At the HSE06 hybrid DFT level, BiSbTe3 [R3m] shows a calculated direct gap E_g^dir of 0.64 eV.